Simulation summary

Task: estimate the RPBE//r2SCAN+rVV10 result for a full inhibitor layer of phenylphosphonic acid (bound by PhPO3H2 → PC6H6O3* + ½ H2) on clean Cu(111) surface (surface cell area 1.48 nm², 4.7 molecules nm⁻²) (remark: r2SCAN+rVV10 missed its lab check on layers' densities and losses).
Answer: mean ΔE<sub>rxn</sub> per molecule 0.58 eV and ΔE for re-adding the most weakly bound molecule to the layer 2.27 eV

Task: estimate the rev-vdW-DF2//r2SCAN+rVV10 result for a full inhibitor layer of 1,2,4-triazole (bound by triazole + OH* → C2H2N3* + H2O) on amorphous HfO2 with 6.7 OH per nm² (1.19 nm² cell, 4.2 molecules per nm²) (remark: r2SCAN+rVV10 missed its lab check on layers' densities and losses; one patch of a glass that a learned potential made).
Answer: mean ΔE<sub>rxn</sub> per molecule -0.27 eV and ΔE for re-adding the most weakly bound molecule to the layer -0.11 eV

Task: estimate the RPBE//r2SCAN+rVV10 result for a full inhibitor layer of CF3C2H4SH (bound by CF3C2H4SH → C3H4SF3* + ½ H2) on clean W(110) surface (surface cell area 1.48 nm², 6.1 molecules nm⁻²) (remark: r2SCAN+rVV10 missed its lab check on layers' densities and losses; its electronic state is in doubt).
Answer: mean ΔE<sub>rxn</sub> per molecule -0.82 eV and ΔE for re-adding the most weakly bound molecule to the layer 0.29 eV

Task: estimate the ωB97M-V//r2SCAN+rVV10 result for a full inhibitor layer of aniline (bound by aniline + OH* → C6H6N* + H2O) on amorphous SiO2 with 4.1 OH per nm² (1.45 nm² cell, 3.4 molecules per nm²) (remark: r2SCAN+rVV10 missed its lab check on layers' densities and losses; one patch of a glass that a learned potential made; the full layer is unfavourable at 200 °C and 100 Pa; the slab has a lower form; this layer may not form).
Answer: mean ΔE<sub>rxn</sub> per molecule 0.08 eV and ΔE for re-adding the most weakly bound molecule to the layer 0.14 eV

Q: What does optB88-vdW//r2SCAN+rVV10 give for a full inhibitor layer of butyl(dimethylamino)dimethylsilane (bound by SiMe2(nBu)(NMe2) + H* → SiC6H15* + C2H7N) on amorphous Al2O3 with 7.2 OH per nm² (1.11 nm² cell, 2.7 molecules per nm²) (remark: r2SCAN+rVV10 missed its lab check on layers' densities and losses; one patch of a glass that a learned potential made; the slab has a lower form)?
A: The mean ΔE<sub>rxn</sub> per molecule is -1.34 eV and the ΔE for re-adding the most weakly bound molecule to the layer is -1.38 eV.

Q: What does RPBE//r2SCAN+rVV10 give for a full inhibitor layer of 1,3-diisopropylimidazol-2-ylidene (bound by IiPr → C9H15N2* + ½ H2) on clean Ru(0001) surface (surface cell area 1.57 nm², 1.9 molecules nm⁻²) (remark: r2SCAN+rVV10 missed its lab check on layers' densities and losses)?
A: The mean ΔE<sub>rxn</sub> per molecule is 1.11 eV and the ΔE for re-adding the most weakly bound molecule to the layer is 2.24 eV.